Computed values

trigonal Al4Mo2O9 [P-3c1, #165], carriers: electrons; HSE06 (remark: without spin-orbit coupling); HSE06 conduction-band effective mass in the light-mass direction: 3.06 m_0; assured electron DOS mass mde calculated with the HSE06 hybrid functional: 8.62 m_0; HSE06 Fermi surface complexity factor for electrons: 2.6; assured electron Fermi-surface complexity factor Nv*K* at the HSE06 level: 2.6; min[E_CB2(k) − E_CB1(k)] for k near the CBM (HSE06): 0.00 eV; minimum direct CB1–CB2 splitting near the CBM (HSE06, up to 5 eV): 0.00 eV
Zn5BeGa2Al10O24 [C2], carriers: electrons; HSE06; HSE06 conduction-band effective mass in the light-mass direction: 0.37 m_0; HSE06 electron effective mass along the heaviest direction: 0.40 m_0; assured electron DOS mass mde calculated with the HSE06 hybrid functional: 0.38 m_0; min[E_CB2(k) − E_CB1(k)] for k near the CBM (HSE06): 1.3 eV; minimum direct CB1–CB2 splitting near the CBM (HSE06, up to 5 eV): 1.30 eV
monoclinic AsIn3PSb [Cm, #8], carriers: electrons; HSE06; HSE06 conduction-band effective mass in the light-mass direction: 0.04 m_0; HSE06 electron effective mass along the heaviest direction: 0.05 m_0; assured electron DOS mass mde calculated with the HSE06 hybrid functional: 0.04 m_0; HSE06 Fermi surface complexity factor for electrons: 0.8; assured electron Fermi-surface complexity factor Nv*K* at the HSE06 level: 0.8; min[E_CB2(k) − E_CB1(k)] for k near the CBM (HSE06): 1.74 eV
BaGeSiO5 [Pna21], carriers: electrons; HSE06; HSE06 conduction-band effective mass in the light-mass direction: 0.48 m_0; HSE06 electron effective mass along the heaviest direction: 0.49 m_0; assured electron DOS mass mde calculated with the HSE06 hybrid functional: 0.48 m_0; HSE06 Fermi surface complexity factor for electrons: 1; assured electron Fermi-surface complexity factor Nv*K* at the HSE06 level: 1; min[E_CB2(k) − E_CB1(k)] for k near the CBM (HSE06): 0.70 eV
orthorhombic Al2CdTe4 [Pmn21, #31], carriers: electrons; HSE06; HSE06 conduction-band effective mass in the light-mass direction: 0.18 m_0; HSE06 electron effective mass along the heaviest direction: 0.53 m_0; assured electron DOS mass mde calculated with the HSE06 hybrid functional: 0.26 m_0; HSE06 Fermi surface complexity factor for electrons: 1.7; assured electron Fermi-surface complexity factor Nv*K* at the HSE06 level: 1; min[E_CB2(k) − E_CB1(k)] for k near the CBM (HSE06): 0.07 eV
monoclinic AlGa3O6 [P21/m, #11], carriers: electrons; HSE06; HSE06 conduction-band effective mass in the light-mass direction: 0.30 m_0; HSE06 electron effective mass along the heaviest direction: 0.35 m_0; density of states effective mass for electrons mde with the HSE06 hybrid functional: 0.32 m_0; assured electron DOS mass mde calculated with the HSE06 hybrid functional: 0.32 m_0; HSE06 Fermi surface complexity factor for electrons: 1; assured electron Fermi-surface complexity factor Nv*K* at the HSE06 level: 1
trigonal O9Sb2Zn4 [P-3c1, #165], carriers: electrons; HSE06; HSE06 conduction-band effective mass in the light-mass direction: 0.26 m_0; HSE06 electron effective mass along the heaviest direction: 0.26 m_0; assured electron DOS mass mde calculated with the HSE06 hybrid functional: 0.26 m_0; HSE06 Fermi surface complexity factor for electrons: 1; assured electron Fermi-surface complexity factor Nv*K* at the HSE06 level: 1; min[E_CB2(k) − E_CB1(k)] for k near the CBM (HSE06): 1.29 eV
Sr2GeO4 [I4/mmm], carriers: electrons; HSE06; HSE06 conduction-band effective mass in the light-mass direction: 0.38 m_0; HSE06 electron effective mass along the heaviest direction: 0.48 m_0; assured electron DOS mass mde calculated with the HSE06 hybrid functional: 0.40 m_0; HSE06 Fermi surface complexity factor for electrons: 1; assured electron Fermi-surface complexity factor Nv*K* at the HSE06 level: 1; min[E_CB2(k) − E_CB1(k)] for k near the CBM (HSE06): 2.19 eV
rhombohedral Cl2O3Si2 [R-3, #148], carriers: electrons; HSE06; HSE06 conduction-band effective mass in the light-mass direction: 0.47 m_0; HSE06 electron effective mass along the heaviest direction: 0.54 m_0; assured electron DOS mass mde calculated with the HSE06 hybrid functional: 0.51 m_0; HSE06 Fermi surface complexity factor for electrons: 1; assured electron Fermi-surface complexity factor Nv*K* at the HSE06 level: 1; min[E_CB2(k) − E_CB1(k)] for k near the CBM (HSE06): 1.03 eV
ScGa2RhO6 [P21/m], carriers: electrons; HSE06; HSE06 conduction-band effective mass in the light-mass direction: 0.77 m_0; assured electron DOS mass mde calculated with the HSE06 hybrid functional: 3.23 m_0; HSE06 Fermi surface complexity factor for electrons: 3.9; assured electron Fermi-surface complexity factor Nv*K* at the HSE06 level: 3.9; min[E_CB2(k) − E_CB1(k)] for k near the CBM (HSE06): 0.19 eV; minimum direct CB1–CB2 splitting near the CBM (HSE06, up to 5 eV): 0.19 eV
triclinic O40SnSr15W8 [P1, #1], carriers: both; HSE06; HSE06 conduction-band effective mass in the light-mass direction: 0.99 m_0; assured electron DOS mass mde calculated with the HSE06 hybrid functional: 4.06 m_0; HSE06 Fermi surface complexity factor for electrons: 2.2; assured electron Fermi-surface complexity factor Nv*K* at the HSE06 level: 2.1; min[E_CB2(k) − E_CB1(k)] for k near the CBM (HSE06): 0.03 eV; minimum direct CB1–CB2 splitting near the CBM (HSE06, up to 5 eV): 0.03 eV
monoclinic O8S2Sn [P21/c, #14], carriers: electrons; HSE06; HSE06 conduction-band effective mass in the light-mass direction: 0.46 m_0; HSE06 electron effective mass along the heaviest direction: 0.98 m_0; assured electron DOS mass mde calculated with the HSE06 hybrid functional: 0.59 m_0; HSE06 Fermi surface complexity factor for electrons: 1.1; assured electron Fermi-surface complexity factor Nv*K* at the HSE06 level: 1.1; min[E_CB2(k) − E_CB1(k)] for k near the CBM (HSE06): 1.35 eV